scalar-relativistic CCSD(T) run on an isolated pair of neutral Pd and Tl atoms, lowest electronic state found, relative to the separate atoms (remark: not checked against measurements; lacks spin-orbit coupling, which matters here) finished: interaction energy (1.1 Å apart) = 201.0 eV, interaction energy (1.2 Å apart) = 131.3 eV, interaction energy (1.3 Å apart) = 86.41 eV, interaction energy (1.4 Å apart) = 56.27 eV, interaction energy (1.5 Å apart) = 35.68 eV, interaction energy (1.6 Å apart) = 22.15 eV
scalar-relativistic LDA run on isolated neutral P–Pd atom pair, lowest electronic state found, relative to the separated-atom limit (remark: not checked against measurements) finished: interaction energy (0.25 Å apart) = 7468.8 eV, interaction energy (0.3 Å apart) = 4936.2 eV, interaction energy (0.35 Å apart) = 3434.7 eV, interaction energy (0.4 Å apart) = 2415.6 eV, interaction energy (0.45 Å apart) = 1725.5 eV, interaction energy (0.5 Å apart) = 1264.0 eV
scalar-relativistic PBE0 run on an isolated pair of neutral K and Ca atoms, lowest electronic state found, relative to the separate atoms (remark: not checked against measurements) finished: interaction energy (3 Å apart) = 0.640 eV, interaction energy (3.25 Å apart) = 0.231 eV, interaction energy (3.5 Å apart) = -0.019 eV, interaction energy (3.75 Å apart) = -0.155 eV
scalar-relativistic MP2 run on isolated neutral Cr–Nb atom pair, lowest electronic state found, relative to the separated-atom limit (remark: not checked against measurements; far from CCSD(T), as second order isn't enough) finished: interaction energy (1.2 Å apart) = 25.01 eV, interaction energy (1.3 Å apart) = 9.034 eV, interaction energy (2 Å apart) = -0.311 eV
scalar-relativistic CCSD(T) run on isolated neutral N–In atom pair, lowest electronic state found, relative to the separated-atom limit (remark: not checked against measurements) finished: interaction energy (0.15 Å apart) = 11216.6 eV, interaction energy (0.2 Å apart) = 6547.3 eV, interaction energy (0.25 Å apart) = 4071.1 eV, interaction energy (0.3 Å apart) = 2662.8 eV, interaction energy (0.35 Å apart) = 1831.2 eV, interaction energy (0.4 Å apart) = 1314.0 eV
scalar-relativistic CCSD(T) run on isolated neutral H–Ba atom pair, lowest electronic state found, relative to the separated-atom limit (remark: not checked against measurements) finished: interaction energy (1.5 Å apart) = 0.909 eV, interaction energy (1.6 Å apart) = -0.062 eV, interaction energy (1.8 Å apart) = -1.264 eV
scalar-relativistic LDA run on an isolated pair of neutral Ag and Te atoms, lowest electronic state found, relative to the separate atoms (remark: not checked against measurements) finished: interaction energy (2.4 Å apart) = -2.737 eV
scalar-relativistic ωB97M-V run on an isolated pair of neutral N and Ni atoms, lowest electronic state found, relative to the separate atoms (remark: not checked against measurements) finished: interaction energy (0.125 Å apart) = 9503.5 eV, interaction energy (0.15 Å apart) = 6877.7 eV, interaction energy (0.2 Å apart) = 3898.3 eV, interaction energy (0.25 Å apart) = 2402.6 eV, interaction energy (0.3 Å apart) = 1588.7 eV, interaction energy (0.35 Å apart) = 1106.2 eV
scalar-relativistic PBE0 run on isolated neutral Y–Ir atom pair, lowest electronic state found, relative to the separated-atom limit (remark: not checked against measurements) finished: interaction energy (0.35 Å apart) = 10129.9 eV, interaction energy (0.4 Å apart) = 6968.0 eV, interaction energy (0.45 Å apart) = 4891.1 eV, interaction energy (0.5 Å apart) = 3458.7 eV, interaction energy (0.6 Å apart) = 1842.0 eV, interaction energy (0.7 Å apart) = 1060.5 eV
scalar-relativistic Hartree-Fock run on isolated neutral Ne–Re atom pair, lowest electronic state found, relative to the separated-atom limit (remark: not checked against measurements; lacks spin-orbit coupling, which matters here) finished: interaction energy (0.9 Å apart) = 127.5 eV, interaction energy (1 Å apart) = 83.67 eV, interaction energy (1.1 Å apart) = 55.84 eV, interaction energy (1.2 Å apart) = 37.07 eV, interaction energy (1.3 Å apart) = 24.63 eV, interaction energy (1.4 Å apart) = 16.75 eV
scalar-relativistic ωB97M-V run on an isolated pair of neutral Br and Pt atoms, lowest electronic state found, relative to the separate atoms (remark: not checked against measurements; lacks spin-orbit coupling, which matters here) finished: interaction energy (1.8 Å apart) = 1.357 eV, interaction energy (2 Å apart) = -1.944 eV, interaction energy (2.2 Å apart) = -2.897 eV
scalar-relativistic PBE0 run on isolated neutral He–Cr atom pair, lowest electronic state found, relative to the separated-atom limit (remark: not checked against measurements) finished: interaction energy (0.25 Å apart) = 741.6 eV, interaction energy (0.3 Å apart) = 492.8 eV, interaction energy (0.35 Å apart) = 337.0 eV, interaction energy (0.4 Å apart) = 236.9 eV, interaction energy (0.45 Å apart) = 171.2 eV, interaction energy (0.5 Å apart) = 127.0 eV
scalar-relativistic LDA run on isolated neutral Se–Bi atom pair, lowest electronic state found, relative to the separated-atom limit (remark: not checked against measurements; lacks spin-orbit coupling, which matters here) finished: interaction energy (1.1 Å apart) = 156.1 eV, interaction energy (1.2 Å apart) = 101.0 eV, interaction energy (1.3 Å apart) = 65.81 eV, interaction energy (1.4 Å apart) = 42.58 eV, interaction energy (1.5 Å apart) = 26.92 eV, interaction energy (1.6 Å apart) = 16.24 eV
scalar-relativistic Hartree-Fock run on isolated neutral Na–Nb atom pair, lowest electronic state found, relative to the separated-atom limit (remark: not checked against measurements) finished: interaction energy (1.1 Å apart) = 60.09 eV, interaction energy (1.2 Å apart) = 40.74 eV, interaction energy (1.3 Å apart) = 27.58 eV, interaction energy (1.4 Å apart) = 18.79 eV, interaction energy (1.5 Å apart) = 12.99 eV, interaction energy (1.6 Å apart) = 9.176 eV
scalar-relativistic Hartree-Fock run on an isolated pair of neutral Mg and Sc atoms, lowest electronic state found, relative to the separate atoms (remark: not checked against measurements) finished: interaction energy (1 Å apart) = 74.27 eV, interaction energy (1.1 Å apart) = 51.09 eV, interaction energy (1.2 Å apart) = 35.02 eV, interaction energy (1.3 Å apart) = 24.38 eV, interaction energy (1.4 Å apart) = 17.34 eV, interaction energy (1.5 Å apart) = 12.70 eV
scalar-relativistic CCSD(T) run on an isolated pair of neutral Cd and Ba atoms, lowest electronic state found, relative to the separate atoms (remark: not checked against measurements) finished: interaction energy (1.1 Å apart) = 192.5 eV, interaction energy (1.2 Å apart) = 126.7 eV, interaction energy (1.3 Å apart) = 85.50 eV, interaction energy (1.4 Å apart) = 58.89 eV, interaction energy (1.5 Å apart) = 41.26 eV, interaction energy (1.6 Å apart) = 29.32 eV